Tris(tert-butoxy)(hydroxy)silane adsorbed on amorphous SiO2 with 4.1 OH per nm² (1.45 nm² cell) was studied in transition-state theory on HSE06-D3(BJ)//r2SCAN+rVV10 (remark: not checked against measurements; one patch of a glass that a learned potential made; the slab has a lower form), where its Ea(molecular desorption, 250 °C) in the Arrhenius rate law equals 1.54 eV, its decadic logarithm of the molecular desorption rate constant in s⁻¹ at 150 °C equals 1.4, its decadic logarithm of the molecular desorption rate constant in s⁻¹ at 250 °C equals 4.9, its decadic logarithm of the molecular desorption rate constant in s⁻¹ at 350 °C equals 7.3 and its decadic logarithm of the molecular desorption rate constant in s⁻¹ at 450 °C equals 9.0.